At the r2SCAN meta-GGA level, the 119Sn Mössbauer spectrum of CaSnO3 (Imma) shows a Sn Mössbauer isomer shift with respect to CaSnO3 or SnO2 of 0.03 mm/s, a Mössbauer quadrupole splitting of tin of 0.14 mm/s, an electric field gradient Vzz at Sn of -1.70 ×10²¹ V/m² and an EFG asymmetry (Sn) of 0.28.
At the r2SCAN meta-GGA level, Ir-193 Moessbauer spectrometry of Y2Ni3IrGa4 (P-4m2) shows an isomeric shift of iridium referred to Ir metal of 0.29 mm/s.